- MnCuSe2 [P-4m2]: r2SCAN+rVV10 C12 19.88 GPa, C13 19.79 GPa, C33 32.11 GPa, C44 9.65 GPa, maximum site-projected spin moment 3.993 μ_B, Hill-averaged Poisson ratio 0.290
- HfRh2Co [P4/mmm]: PBEsol C12 159.7 GPa, C13 191.8 GPa, C33 342.8 GPa, C44 151.7 GPa, maximum site-projected spin moment 0.477 μ_B, Hill-averaged Poisson ratio 0.287
- Mn2InGe [I4mm]: PBEsol C12 73.82 GPa, C13 96.92 GPa, C33 260.2 GPa, C44 75.47 GPa, maximum site-projected spin moment 0.610 μ_B, Hill-averaged Poisson ratio 0.265
- ScMnCuPt [F-43m]: PBEsol C12 132.0 GPa, C44 64.42 GPa, maximum site-projected spin moment 3.851 μ_B, Hill-averaged Poisson ratio 0.400
- cubic Mn2FeGa: PBEsol (remark: doubtful) C12 166.7 GPa, C44 133.0 GPa, maximum site-projected spin moment 2.530 μ_B, Hill-averaged Poisson ratio 0.327
- Mn2PdGe [P4/mmm]: PBEsol C12 134.8 GPa, C13 94.82 GPa, C33 215.6 GPa, C44 85.35 GPa, maximum site-projected spin moment 2.715 μ_B, Hill-averaged Poisson ratio 0.299
- MnPb2 [I4/mcm]: LDA (remark: not the ground state) C12 32.08 GPa, C13 33.93 GPa, C33 85.49 GPa, C44 25.92 GPa, highest Γ-point phonon frequency of the simulation cell 182.8 1/cm, Hill-averaged Poisson ratio 0.270
- VZr2 [P6/mmm]: PBEsol C12 91.52 GPa, C13 46.73 GPa, C33 237.8 GPa, C44 21.36 GPa, maximum site-projected spin moment 1.371 μ_B, Hill-averaged Poisson ratio 0.334
- Mn2CuGe [P4/mmm]: PBEsol C12 136.3 GPa, C13 133.6 GPa, C33 249.4 GPa, C44 112.9 GPa, maximum site-projected spin moment 2.501 μ_B, Hill-averaged Poisson ratio 0.288
- HfNbMn2 [P4/mmm]: BEEF-vdW C12 101.8 GPa, C13 103.8 GPa, C33 350.9 GPa, C44 59.55 GPa, maximum site-projected spin moment 0.373 μ_B, Hill-averaged Poisson ratio 0.311
- TiFe2Cr [P4/mmm]: PBEsol C12 157.9 GPa, C13 194.5 GPa, C33 269.9 GPa, C44 83.73 GPa, maximum site-projected spin moment 0.833 μ_B, Hill-averaged Poisson ratio 0.356
- MnNiSe2 [P-4m2]: r2SCAN+rVV10 (remark: doubtful: it relaxed to a cell whose proportions differ from the given one's by over 8%) C12 32.09 GPa, C13 16.09 GPa, C33 28.14 GPa, C44 11.32 GPa, maximum site-projected spin moment 3.898 μ_B, Hill-averaged Poisson ratio 0.318
- ZrIrCoAl [F-43m]: PBEsol C12 161.6 GPa, C44 96.55 GPa, maximum site-projected spin moment 0.952 μ_B, Hill-averaged Poisson ratio 0.328, longitudinal wave speed cL in a polycrystal 5.388 km s⁻¹, polycrystalline shear wave velocity 2.729 km s⁻¹
- quaternary Heusler CrFeCoGe [F-43m]: PBEsol C12 228.1 GPa, C44 138.9 GPa, maximum site-projected spin moment 1.659 μ_B, Hill-averaged Poisson ratio 0.374
- MgSm2Y [P4mm]: PBEsol C12 12.83 GPa, C13 25.58 GPa, C33 31.16 GPa, C44 30.97 GPa, maximum site-projected spin moment 6.061 μ_B, Hill-averaged Poisson ratio 0.271
- Ir2FeNi [I-4m2]: PBEsol C12 209.8 GPa, C13 210.5 GPa, C33 466.9 GPa, C44 177.6 GPa, maximum site-projected spin moment 2.274 μ_B, Hill-averaged Poisson ratio 0.283
- Co2AlSi [Fm-3m]: vdW-DF2 C12 130.2 GPa, C44 93.82 GPa, maximum site-projected spin moment 0.621 μ_B, Hill-averaged Poisson ratio 0.298, longitudinal wave speed cL in a polycrystal 6.745 km s⁻¹, polycrystalline shear wave velocity 3.616 km s⁻¹
- TaFe2Rh [I4/mmm]: PBEsol C12 265.1 GPa, C13 170.0 GPa, C33 206.1 GPa, C44 91.15 GPa, maximum site-projected spin moment 2.221 μ_B, Hill-averaged Poisson ratio 0.401
- VFeCoSn [F-43m]: PBEsol C12 177.0 GPa, C44 82.46 GPa, maximum site-projected spin moment 1.026 μ_B, Hill-averaged Poisson ratio 0.361, longitudinal wave speed cL in a polycrystal 5.624 km s⁻¹, polycrystalline shear wave velocity 2.620 km s⁻¹
- Mn2FeZn [P4/mmm]: PBEsol C12 56.68 GPa, C13 181.4 GPa, C33 216.2 GPa, C44 166.3 GPa, maximum site-projected spin moment 2.232 μ_B, Hill-averaged Poisson ratio 0.325
- LaIrCo2 [C2/m]: PBEsol (remark: doubtful: it relaxed to a cell whose proportions differ from the given one's by over 8%) C12 118.5 GPa, C13 48.66 GPa, C33 178.6 GPa, C44 17.70 GPa, maximum site-projected spin moment 0.880 μ_B, Hill-averaged Poisson ratio 0.330
- L12 Ni3Pd: LDA C12 197.9 GPa, C44 136.7 GPa, maximum site-projected spin moment 0.658 μ_B, Hill-averaged Poisson ratio 0.317, longitudinal wave speed cL in a polycrystal 5.966 km s⁻¹, polycrystalline shear wave velocity 3.090 km s⁻¹
- RhCu [Pm-3m]: PBEsol C12 215.9 GPa, C44 144.6 GPa, maximum site-projected spin moment 0.653 μ_B, Hill-averaged Poisson ratio 0.393
- CrFe2Rh [I4/mmm]: PBEsol (remark: doubtful) C12 77.93 GPa, C13 84.05 GPa, C33 256.5 GPa, C44 149.7 GPa, maximum site-projected spin moment 2.120 μ_B, Hill-averaged Poisson ratio 0.157
- CrMn2Ru [Fm-3m]: PBEsol (remark: doubtful) C12 145.6 GPa, C44 108.0 GPa, maximum site-projected spin moment 2.707 μ_B, Hill-averaged Poisson ratio 0.319, longitudinal wave speed cL in a polycrystal 5.470 km s⁻¹, polycrystalline shear wave velocity 2.823 km s⁻¹
- MnFeIr2 [I-4m2]: PBEsol (remark: doubtful) C12 226.2 GPa, C13 173.9 GPa, C33 439.5 GPa, C44 211.3 GPa, maximum site-projected spin moment 2.173 μ_B, Hill-averaged Poisson ratio 0.238
- ScRhFeCd [F-43m]: PBEsol C12 125.0 GPa, C44 70.85 GPa, maximum site-projected spin moment 2.046 μ_B, Hill-averaged Poisson ratio 0.389
- ScZrCoZn [P4mm]: PBEsol C12 88.01 GPa, C13 90.51 GPa, C33 146.8 GPa, C44 47.32 GPa, maximum site-projected spin moment 0.665 μ_B, Hill-averaged Poisson ratio 0.328